compound; symmetry; system; functional; dimensionless figure of merit at 900 K, optimized over hole concentration, with the phonon thermal conductivity scaled from 300 K
ordered Mg₀.₂₅Zn₀.₇₅Sb; P2₁; temperature: 300; derived from AMSET without the carriers' screening of phonons (r2SCAN's bands fitted to HSE06's, with spin-orbit coupling), and from the phonons' Boltzmann equation (r2SCAN); 1.71
L21 Fe₂TiSi; -; temperature: 300; derived from AMSET without the carriers' screening of phonons (r2SCAN's bands fitted to HSE06's, with spin-orbit coupling), and from the phonons' Boltzmann equation (r2SCAN); 0.22